Calculated properties

- orthorhombic Nd2Cu2Cd (Immm, #71): PET-OMat-S (machine-learned potential) formation enthalpy -0.2 eV/atom